DFT results

* MgSe<sub>0.622</sub>Te<sub>0.378</sub> (F-43m, no. 216), random substitutional alloy: r2SCAN+rVV10 volume 28.6 Å³/atom